Q: What does PBE+D3(BJ) give for hexagonal NbS₈Sn₃ (P6̄m2) (fixed NbSn₃Se₈ cell)?
A: The mean distance to the closest neighbouring atom is 2.654 angstrom and the average of the 3 shortest interatomic distances from the S site is 2.654 angstrom.

Task: estimate the GGA-PBE result for trigonal O₈Si₂SnTi (P3) (fixed GeSnSi₂O₈ cell).
Answer: mean distance to the closest neighbouring atom 1.703 angstrom and average of the 4 shortest interatomic distances from the Ti site 1.807 angstrom

Q: What does GGA-PBEsol give for Cr3Pb (Pm-3n) (on the lattice of Cr3Ga)?
A: The mean distance to the closest neighbouring atom is 2.334 angstrom and the average of the 12 shortest interatomic distances from the Pb site is 2.535 angstrom.

Q: What does GGA-PBE give for ScFe6Ge6 (P6/mmm) (+1.5% shear strain between [1-100] and [11-20])?
A: The mean distance to the closest neighbouring atom is 2.523 angstrom, the shortest center-to-vertex distance in the Fe coordination polyhedron is 2.483 angstrom and the longest Fe bond length in the first coordination shell is 2.658 angstrom.

Q: What does GGA-PBEsol give for PtFeCoNi (Pmm2) (on the lattice of MnFeCoNi)?
A: The mean distance to the closest neighbouring atom is 2.366 angstrom and the average of the 12 shortest interatomic distances from the Pt site is 2.469 angstrom.

Q: What does GGA-PBE give for orthorhombic B₂CaLi₄O₆ (Pnnm) (biaxially strained by +3% in the (100) plane, cell otherwise fixed)?
A: The mean distance to the closest neighbouring atom is 1.665 angstrom, the shortest center-to-vertex distance in the Ca coordination polyhedron is 2.390 angstrom and the longest Ca bond length in the first coordination shell is 2.497 angstrom.

Task: estimate the GGA-PBEsol result for ZnSnAsSb (R3m) (+2% uniaxial strain along [1-100], other dimensions held).
Answer: mean distance to the closest neighbouring atom 2.596 angstrom, shortest center-to-vertex distance in the As coordination polyhedron 2.502 angstrom and longest As bond length in the first coordination shell 2.598 angstrom

Task: estimate the GGA-PBEsol result for orthorhombic NbO₅Ta (Pmmm) (remark: doubtful: the cells may differ in a second way, such as a distortion that only some of them made, so their differences needn't come from the stated change).
Answer: mean distance to the closest neighbouring atom 1.929 angstrom

Task: estimate the r2SCAN+D3(BJ) result for monoclinic SSeSn (Cm) (biaxially strained by +2% in the (001) plane, cell otherwise fixed).
Answer: mean distance to the closest neighbouring atom 2.623 angstrom, shortest center-to-vertex distance in the S coordination polyhedron 2.575 angstrom and longest S bond length in the first coordination shell 2.628 angstrom

Q: What does r2SCAN+D3(BJ) give for trigonal SSeZr (P3m1) (fixed SnSeS cell)?
A: The mean distance to the closest neighbouring atom is 2.608 angstrom and the average of the 6 shortest interatomic distances from the Zr site is 2.630 angstrom.

Q: What does GGA-PBEsol give for half-Heusler HfNiSi (biaxially strained by +3% in the (001) plane, cell otherwise fixed)?
A: The mean distance to the closest neighbouring atom is 2.527 angstrom, the shortest center-to-vertex distance in the Hf coordination polyhedron is 2.527 angstrom and the longest Hf bond length in the first coordination shell is 2.527 angstrom.

Q: What does r²SCAN give for orthorhombic Co₂NbRu₂Ta (Imm2) (-1.5% [010] uniaxial strain, lateral dimensions fixed)?
A: The mean distance to the closest neighbouring atom is 2.556 angstrom, the shortest center-to-vertex distance in the Ta coordination polyhedron is 2.827 angstrom and the longest Ta bond length in the first coordination shell is 2.997 angstrom.

Q: What does GGA-PBE give for tetragonal HfO₆Sr₂Zr (P4/mmm) (fixed Ba₂HfZrO₆ cell)?
A: The mean distance to the closest neighbouring atom is 2.279 angstrom and the average of the 12 shortest interatomic distances from the Sr site is 2.983 angstrom.

Task: estimate the GGA-PBE result for monoclinic CoGeNiSi (P2₁) (biaxially strained by +1.6% in the (001) plane, cell otherwise fixed).
Answer: mean distance to the closest neighbouring atom 2.382 angstrom, shortest center-to-vertex distance in the Ni coordination polyhedron 2.368 angstrom and longest Ni bond length in the first coordination shell 2.904 angstrom

Q: What does LDA give for a 2D form of InNbS₃ (biaxial strain ε∥ = +0.75%)?
A: The mean distance to the closest neighbouring atom is 2.384 angstrom, the thickness d from the bottommost to the topmost atom is 6.180 angstrom, the shortest center-to-vertex distance in the In coordination polyhedron is 2.491 angstrom and the longest In bond length in the first coordination shell is 2.739 angstrom.

Task: estimate the GGA-PBEsol result for SiGe (Pmma) (+2.4% biaxial strain in the (100) plane, other dimensions held).
Answer: mean distance to the closest neighbouring atom 2.426 angstrom, shortest center-to-vertex distance in the Ge coordination polyhedron 2.456 angstrom and longest Ge bond length in the first coordination shell 2.472 angstrom

Task: estimate the GGA-PBE result for orthorhombic BCo (Cmcm) (+2.4% [100] uniaxial strain, lateral dimensions fixed).
Answer: mean distance to the closest neighbouring atom 1.959 angstrom, shortest center-to-vertex distance in the B coordination polyhedron 1.838 angstrom and longest B bond length in the first coordination shell 2.163 angstrom

Q: What does GGA-PBE give for monoclinic Cu₃Ni₃Sn₂ (Pm) (-3% [001] uniaxial strain, lateral dimensions fixed)?
A: The mean distance to the closest neighbouring atom is 2.548 angstrom, the shortest center-to-vertex distance in the Sn coordination polyhedron is 2.623 angstrom and the longest Sn bond length in the first coordination shell is 2.754 angstrom.

Task: estimate the GGA-PBE result for trigonal BeO₂Zn (P3m1) (biaxially strained by +1.5% in the (0001) plane, cell otherwise fixed).
Answer: mean distance to the closest neighbouring atom 1.745 angstrom, shortest center-to-vertex distance in the Be coordination polyhedron 1.601 angstrom and longest Be bond length in the first coordination shell 1.820 angstrom

Task: estimate the r²SCAN result for orthorhombic Mo₃NbW₂ (Cmm2) (biaxially strained by +3% in the (010) plane, cell otherwise fixed).
Answer: mean distance to the closest neighbouring atom 2.784 angstrom, shortest center-to-vertex distance in the Mo coordination polyhedron 2.784 angstrom and longest Mo bond length in the first coordination shell 3.297 angstrom

Q: What does r²SCAN give for TaN (P63/mmc) (-4.5% biaxial strain in the (0001) plane, other dimensions held)?
A: The mean distance to the closest neighbouring atom is 2.178 angstrom, the shortest center-to-vertex distance in the N coordination polyhedron is 2.178 angstrom and the longest N bond length in the first coordination shell is 2.178 angstrom.

Q: What does GGA-PBEsol give for orthorhombic Cd₂CrGe₂ (Imm2) (fixed Hg₂CrGe₂ cell)?
A: The mean distance to the closest neighbouring atom is 2.633 angstrom and the average of the 8 shortest interatomic distances from the Cd site is 2.868 angstrom.

Q: What does GGA-PBE give for a sheet of ZrSeTe (+2% biaxial strain in its plane)?
A: The mean distance to the closest neighbouring atom is 2.781 angstrom, the thickness d from the bottommost to the topmost atom is 3.293 angstrom, the shortest center-to-vertex distance in the Zr coordination polyhedron is 2.701 angstrom and the longest Zr bond length in the first coordination shell is 2.941 angstrom.

Task: estimate the GGA-PBEsol result for trigonal ordered In₀.₅Al₀.₅Sb (P3m1) (biaxially strained by -1.5% in the (0001) plane, cell otherwise fixed).
Answer: mean distance to the closest neighbouring atom 2.682 angstrom, shortest center-to-vertex distance in the Al coordination polyhedron 2.636 angstrom and longest Al bond length in the first coordination shell 2.677 angstrom

Q: What does GGA-PBE give for a 2D form of S₄SnTa (biaxial strain ε∥ = -1.2%)?
A: The mean distance to the closest neighbouring atom is 2.495 angstrom, the thickness d from the bottommost to the topmost atom is 2.919 angstrom, the shortest center-to-vertex distance in the Sn coordination polyhedron is 2.601 angstrom and the longest Sn bond length in the first coordination shell is 2.643 angstrom.

Task: estimate the GGA-PBE result for trigonal CoCu₅Sn₆ (P3̄m1) (+2% [11̄00] uniaxial strain, lateral dimensions fixed).
Answer: mean distance to the closest neighbouring atom 2.623 angstrom, shortest center-to-vertex distance in the Co coordination polyhedron 2.512 angstrom and longest Co bond length in the first coordination shell 2.671 angstrom

Task: estimate the GGA-PBEsol result for a 2D form of GeTe.
Answer: mean distance to the closest neighbouring atom 2.700 angstrom, thickness d from the bottommost to the topmost atom 3.042 angstrom, a 4.174 angstrom, cell parameter along the b axis 4.238 angstrom and average of the 3 shortest interatomic distances from the Te site 2.811 angstrom

Task: estimate the PBE+D3(BJ) result for trigonal AgBrHgI (P3m1) (fixed AuAgBrI cell).
Answer: mean distance to the closest neighbouring atom 2.888 angstrom and average of the 7 shortest interatomic distances from the Hg site 2.976 angstrom

Task: estimate the rVV10 result for orthorhombic Mo₃Se₂Te₆W (Imm2) ([001]–[100] shear strain: +1.5%).
Answer: mean distance to the closest neighbouring atom 2.699 angstrom, shortest center-to-vertex distance in the W coordination polyhedron 2.752 angstrom and longest W bond length in the first coordination shell 2.763 angstrom

Task: estimate the GGA-PBE result for orthorhombic AlBi₂In₃Sb₂ (Fmm2) (+2% [010] uniaxial strain, lateral dimensions fixed).
Answer: mean distance to the closest neighbouring atom 2.960 angstrom, shortest center-to-vertex distance in the Al coordination polyhedron 2.848 angstrom and longest Al bond length in the first coordination shell 2.955 angstrom

Q: What does GGA-PBE give for rhombohedral Co₃IrSi₄ (R3) (+2% [0001] uniaxial strain, lateral dimensions fixed)?
A: The mean distance to the closest neighbouring atom is 2.358 angstrom, the shortest center-to-vertex distance in the Co coordination polyhedron is 2.343 angstrom and the longest Co bond length in the first coordination shell is 2.860 angstrom.

Q: What does GGA-PBEsol give for cuprite Cu₂O (+3% [111] uniaxial strain, lateral dimensions fixed)?
A: The mean distance to the closest neighbouring atom is 1.858 angstrom, the shortest center-to-vertex distance in the O coordination polyhedron is 1.858 angstrom and the longest O bond length in the first coordination shell is 1.862 angstrom.